Computed values

amorphous InGaZnO4, Ga atom (bonded to 5 O at 1.91 to 2.01 Å), defect-free, quenched sample 6 by r²SCAN with semicore states (remark: such values missed their lab check; a learned potential made the glass) → quadrupole coupling C_Q of ⁷¹Ga 24.4 MHz